First-principles data

formula	symmetry	case	functional	remark	result
rhombohedral GeSe	R3m	-	LDA (VWN)	doubtful	directionally averaged hole effective mass (harmonic mean) 0.259 m_0
MgCa3Te8	R-3	-	GGA-PBE	doubtful	directionally averaged hole effective mass (harmonic mean) 1.334 m_0
AlInO3	Cm	-	GGA-PBE	doubtful	directionally averaged hole effective mass (harmonic mean) 2.748 m_0
WSeTe	P-3m1	nanosheet, 1 layer	DFT-LDA	-	directionally averaged hole effective mass (harmonic mean) 0.446 m_0
Ga8Se5Te2S	-	nanosheet	GGA-PBEsol	-	directionally averaged hole effective mass (harmonic mean) 0.306 m_0; E_mix (reference: Ga8Se5S3 and Ga8Se5Te3 sheets of the same type) 2.994 meV per atom
NbTaAl2O8	Cmmm	-	GGA-PBEsol	-	directionally averaged hole effective mass (harmonic mean) 1.640 m_0; enthalpy of mixing ΔH_mix from the Cmmm end members AlNbO4 and AlTaO4 0.246 meV per atom
HgSbAsO6	P312	-	WC	-	directionally averaged hole effective mass (harmonic mean) 1.002 m_0
Cs2MnH3F3	Fmm2	-	GGA-PBE	-	directionally averaged hole effective mass (harmonic mean) 3.414 m_0; maximum local spin moment 3.029 μ_B
LiSbO2	P4mm	nanosheet, 2 layers	DFT-LDA	-	directionally averaged hole effective mass (harmonic mean) 0.728 m_0
Zr4Ba2CaSrO12	I4/mmm	-	DFT-LDA	doubtful	directionally averaged hole effective mass (harmonic mean) 1.204 m_0
Al2Ga2InPAs4	Cm	-	PBEsol+D3(BJ)	-	directionally averaged hole effective mass (harmonic mean) 0.126 m_0
CuTeBr	Fddd	nanosheet, 1 layer	PBE+D3(BJ)	-	directionally averaged hole effective mass (harmonic mean) 3.894 m_0